{"formula": "slab model of the orthorhombic Pca21 HfO2 (100) surface (free-standing, 6 cation layers)", "case": "polar axis along c, 1 HCl adsorbed on each surface per 25 Å² cell", "xc": "r²SCAN+rVV10", "remark": "not checked against measurements", "longitudinal surface stress along the 5.01 Å edge of the surface cell (negative if compressive) [N/m]": -1.89, "diagonal component of the surface stress tensor perpendicular to the 5.01 Å lattice vector (tension taken as positive) [N/m]": -2.24, "unsigned shear surface stress along the cell's 5.01 Å side [N/m]": 2.54}